DFT results

compound  theory  length of the breaking Hf-C bond in the transition state [Å]  abs(ν$_{imag}$) at the TS, rigid slab [cm-1]  net charge on the adsorbate at the saddle point (Bader partitioning) [e]  ZPE(TS) − ZPE(reactant state) [eV]
reaction Hf(MeCp)2(NH3)* → Hf(MeCp)(NH3)* + (MeCp)* on Hf/N-terminated HfN(100)  rev-vdW-DF2  3.34  35  -0.24  0.05